Simulation summary

r2SCAN+rVV10 run on La₄AuCl₃ (R3̄m) finished: magnetic moment per atom = 0.00 μB per atom
r2SCAN meta-GGA run on W₅FeB₁₈ (P3m1) finished: rigidity modulus = 214 GPa, Young's modulus = 506 GPa
r2SCAN meta-GGA run on LaPt₂Zn₄ (P4₂/mnm), (210) surface finished: E_vac − EF = 3.40 eV
r2SCAN+rVV10 run on CdIn₄Sb₄S (R3m), (112̄3) surface finished: E_surf = 0.60 J/m2
HSE06 hybrid DFT run on Bi3O2Se3 (I4/mmm) finished: theoretical bandgap energy = 0.89 eV
r2SCAN meta-GGA run on Sc₂Hf₃N₄ (Immm) finished: bulk modulus B0 = 215 GPa
the study of doping limits (r2SCAN, against HSE06's band edges) run on hexagonal yttrium indium oxide (P6₃cm) finished: n-type doping limit below the CBM = -0.87 eV, p-type doping limit above the VBM = 0.94 eV
r2SCAN meta-GGA run on B2 DyAl, (221) surface finished: E_surf = 1.30 J/m2
r2SCAN meta-GGA run on Mn₃Ga (I4/mmm) finished: lowest antisite pair formation energy = 0.79 eV
HSE06 hybrid DFT run on LuScSiO₅ (C2/c) finished: theoretical bandgap energy = 6.63 eV
r2SCAN meta-GGA run on Sr₇In₃O₂ (Cmmm) finished: ρ_calc = 4.80 g/cm3, energy relative to competing phases = 6 meV/atom, E_coh = 3.43 eV atom⁻¹, density of states at the Fermi level = 0.32 per eV per atom
r2SCAN meta-GGA run on SiB₆ (silicon hexaboride) (R3̄m) finished: magnetic moment per atom = 0.08 μB per atom
r2SCAN meta-GGA run on orthorhombic lanthanum lutetium oxide, (001) surface finished: E_surf = 1.23 J/m2
r2SCAN meta-GGA run on Zr₃BeO (Cmcm) finished: ρ_calc = 6.24 g/cm3, energy relative to competing phases = 8 meV/atom, E_coh = 6.00 eV atom⁻¹, density of states at the Fermi level = 0.76 per eV per atom
r2SCAN meta-GGA run on Nb₃₆MnSi₂₃ (Pmm2) finished: magnetic moment per atom = 0.04 μB per atom
r2SCAN meta-GGA run on Sr₂NiGa (Amm2), (015) surface, non-spin-polarized finished: E_surf = 0.55 J/m2